Calculated properties

At the PBE+D3(BJ) level, monoclinic ReWS2Se2 (No. 6) ((001) plane strained biaxially by +3%) shows a density of states within about 0.4 eV of the Fermi level of 0.423 states/eV per atom, an energy relative to the unstrained cell of 15.13 meV/atom and a mean in-plane stress, positive in tension of 4.427 GPa.
At the MEAM (force field) level, rock-salt AlN ((111) plane strained biaxially by -1%) shows an energy relative to the unstrained cell of 3.918 meV/atom and a mean in-plane stress, positive in tension of -7.527 GPa.
According to DFT (PBE), trigonal In3PAs2 (No. 156) (-2% [0001] uniaxial strain) has a mean transverse strain of 0.492 %.
According to AM05, an ultrathin sheet of FeLiI4 has a net magnetic moment of 0.00 μB per atom.
At the DFT (r2SCAN) level, lithium niobate-type ZnGeO3 shows a volume of 9.5 Å³ per atom.
At the TASK level, trigonal GaInP2 (No. 156) (+4.5% [11-20]/[1-100] shear strain) shows a theoretical band gap of 1.52 eV. When unstrained GaInP2 (phase not stated) is measured, the band gap is 1.86 eV (lattice-matched to GaAs; varies with ordering).
At the DFT (PBE) level, HfTi4MnNi6 (P-3m1) shows a volume of 13.7 Å³ per atom.
According to hybrid DFT (HSE06), an ultrathin sheet of PtSnS2Se2 has a theoretical smallest direct gap of 1.956 eV.
At the r2SCAN+rVV10 level, orthorhombic AlGaScN3 (No. 44) (at the lattice parameters of ScInAlN3) shows a theoretical smallest direct gap of 2.106 eV.
At the HSE06@PBE level, trigonal Al2InSb3 (No. 156) (uniaxially strained by +1% along [0001], zero transverse strain) shows a theoretical smallest direct gap of 1.267 eV.
According to RPBE, orthorhombic AlNbB4 (No. 47) (remark: doubtful: it includes the strain energy of another functional's geometry) has a formation energy of -0.35 eV per atom.
At the GLLB-SC level, trigonal ZrGeSi2O8 (No. 143) shows a mean electron effective mass of 0.80 electron masses.
At the DFT (PBEsol) level, Sc3In2N5 (I4/mmm) (+1% biaxial strain in the (001) plane) shows a volume of 11.9 Å³ per atom.
At the DFT (r2SCAN) level, wurtzite MgSe (No. 186) shows a volume of 26.2 Å³ per atom.
According to DFT (PBE), trigonal MoW2NbSe8 (No. 156) (remark: doubtful: it includes the strain energy of another functional's geometry) has a formation energy of -0.62 eV per atom.
At the DFT (PBE) level, Mn4GaAlB4 (C2/m) (+0.5% biaxial strain in the (010) plane) shows a longest distance from Ga to its first shell of neighbours of 2.910 Å and a strain normal to the (010) plane of -0.298 %.
According to PET-OMat-S (machine-learned potential), Al2AsSb (P-4m2) has a formation energy of -0.28 eV per atom.
At the revTPSS level, monoclinic Sn3TaSe5Te3 (No. 6) shows a density of states within about 0.4 eV of the Fermi level of 0.432 states/eV per atom.
At the DFT (PBE) level, half-Heusler BiCoZr (-1% [001] uniaxial strain) shows a volume of 20.3 Å³ per atom.
According to PBE+D3(BJ), trigonal S (No. 152) has a density of 2.283 g/cm³, a mean distance to the nearest neighbour of 2.088 Å, a lattice constant a of 4.269 Å, a lattice constant c of 4.432 Å and a shortest distance from S to another atom of 2.088 Å. In the lab, S (native sulfur, orthorhombic, Fddd) shows a density of 2.1 g/cm³ (specific gravity).
At the EAM (force field) level, tetragonal FeAl3Co4 (No. 123) shows a shear modulus (Hill average) of 47.47 GPa, a Young's modulus (Hill average) of 126.4 GPa, an elastic constant C11 of 143.8 GPa, an elastic constant C12 of 107.9 GPa, an elastic constant C13 of 113.8 GPa and an elastic constant C33 of 173.1 GPa.
According to DFT (r2SCAN), ReMoWSe9 (P3m1) has a volume of 31.0 Å³ per atom.
At the r2SCAN+rVV10 level, trigonal ReWS3Se (No. 156) shows a density of states within about 0.2 eV of the Fermi level of 0.404 states/eV per atom.
According to PBE+D3(BJ), Ga3Al3As5Sb (Cm) has a theoretical band gap of 0.53 eV.